DFT results

formula; space group; case; method; remark; result
TaPd5Zn4; P4/mmm, #123; -; PBEsol; -; lowest zone-center optical phonon frequency (negative if imaginary) 50.71 cm^-1
Zr2TiAu; P4/mmm, #123; (1 1 0) slab, 8.8 Å thick; r²SCAN+SOC; -; work function Φ 3.92 eV
Hg3SeTe2; P3m1, #156; Sb on the Te site (Sb_{Te}) (site 3 of 4), 1 out of 16; PET-OMat-S (machine-learned potential); -; energy of substitution 0.80 eV
SrSn2Te3; C2/m; (010) surface, 13.7 Å film; PET-OMAD-S (machine-learned potential); -; γ_surf 0.42 J m-2
La3Ag2; Fmmm, #69; -; r²SCAN+D3(BJ)-ATM; -; calculated Eg 0.00 eV
TiPd2; I4/mmm, #139; Ni on the Pd site (Ni_{Pd}), 1 out of 18; optPBE-vdW; -; density of states within about 0.4 eV of the Fermi energy 0.680 states/eV per atom
GdHg; -; (110)-oriented film, thickness ≈ 13 Å, Lu substituted for the outermost Gd; PBEsol; -; work function Φ 3.80 eV
Ba2Cu2BiS5; C2/m, #12; -; r²SCAN; -; "a 13.60 Å; cell length b 4.081 Å; unit cell dimension c 9.436 Å; crystallographic density Dx 5.408 g cm⁻³; mean NN distance 2.553 Å; interaxial angle β in the conventional cell 115.3 degrees"
TaAu; P4/mmm, #123; -; HSE06; doubtful: it includes the strain energy of another functional's geometry; E_f -0.02 eV/atom
IrPt2CuAl8; C222, #21; neutral Al-on-Pt antisite defect (Al_{Pt}) (next to 8 Al and 2 Ir), 36-atom simulation cell; r²SCAN; -; density of states within about 0.4 eV of the Fermi energy 0.380 states/eV per atom
Ag; -; (311)-oriented film, thickness ≈ 10 Å, Pd substituted for the outermost Ag; PBEsol; -; "mean NN distance 2.737 Å; thickness between the outermost atoms 7.999 Å; nearest-neighbor distance between a substituted site and the rest of the film 2.708 Å"
TaNi3; R-3m, #166; (0001) slab, 19.2 Å thick; PBEsol; -; work function Φ 5.08 eV